First-principles data

Calculations on Mn substituting for Al at the Σ5 (310)[001] symmetric tilt grain boundary in θ-CuAl2 (GB solute coverage = 1.1 atoms nm⁻²) with LDA + Landauer transport (remark: the same calculation in r2SCAN missed its lab check on pure metals' clean boundaries; may include another fault beside the boundary; what a magnetic solute adds depends strongly on the functional; may not be converged) yield a specific resistance of one spin channel alone (spin up) of 1.05 fΩ m² and a specific resistance of one spin channel alone (spin down) of 1.16 fΩ m².
Calculations on Ru occupying Al sites at a symmetric tilt boundary in CsCl-type RuAl (Σ = 5, boundary plane (210), tilt axis [001]) (GB solute coverage = 0.84 atoms nm⁻²) with LDA + Landauer transport (remark: the same calculation in r2SCAN missed its lab check on pure metals' clean boundaries; what a magnetic solute adds depends strongly on the functional; the functionals differ on the solute's moment; may not be converged; its magnetic state is unsure) yield a specific resistance of one spin channel alone (spin up) of 3.52 fΩ m² and a specific resistance of one spin channel alone (spin down) of 3.52 fΩ m².
With LDA + Landauer transport, we obtain for Co solute at the Σ19(331)[1-10] STGB in fcc Cu (sitting substitutionally on Cu positions, solute excess counted as 0.9 solute atoms per nm²) (remark: the same calculation in r2SCAN missed its lab check on pure metals' clean boundaries; the solute hardly binds there; the solute's site lies off the boundary plane; what a magnetic solute adds depends strongly on the functional; may not be converged) a specific resistance of one spin channel alone (spin up) of 0.510 fΩ m² and a specific resistance of one spin channel alone (spin down) of 0.765 fΩ m².